{"compound": "BaCuGe (barium copper germanide)", "space_group": "P6̄m2", "method": "HSE", "near-Fermi-level density of states (DOS, window half-width ≈ 0.2 eV) [states/eV per atom]": 0.461, "average band velocity magnitude at E_F [10⁵ m/s]": 5.658}
{"compound": "Zr3Si3N8", "space_group": "R-3m", "method": "HSE", "calculated bandgap energy [eV]": 2.1}
{"compound": "Rb₂ZnI₃Cl", "space_group": "Immm", "method": "SevenNet-l3i5 (machine-learned potential)", "mean atomic volume [A^3/atom]": 39}
{"compound": "Ta2NbPt", "space_group": "P4/mmm", "method": "PET-OMat-S (machine-learned potential)", "heat of formation [eV atom⁻¹]": -0.3}
{"compound": "Ag2Ga2SSe3", "space_group": "C2", "system": "-0.8% biaxial strain in the (001) plane", "method": "GGA-PBEsol", "E_strain [meV atom⁻¹]": 0.699, "avg. in-plane stress (+ = tension) [GPa]": -0.596}
{"compound": "CdZnSi2SbP3", "space_group": "P1", "system": "at 4 GPa", "method": "HSE", "lattice constant a [Å]": 5.579, "unit cell dimension b [Å]": 5.664, "c-axis lattice parameter [Å]": 6.579, "mass per unit volume [g/cc]": 4.422, "mean nearest-neighbour distance [Å]": 2.314, "shortest Si–neighbor distance in the first coordination shell [Å]": 2.231}
{"compound": "RhPt₃Zn₄ intermetallic", "space_group": "P4/mmm", "method": "DFT-LDA", "near-Fermi-level density of states (DOS, window half-width ≈ 0.2 eV) [states/eV per atom]": 0.206}
{"compound": "NiAu₃ intermetallic", "space_group": "P6₃/mmc", "method": "vdW-DF-C09", "near-Fermi-level density of states (DOS, window half-width ≈ 0.2 eV) [states/eV per atom]": 0.604, "relative energy E_rel (reference: P4/mmm structure) [meV atom⁻¹]": 62.66}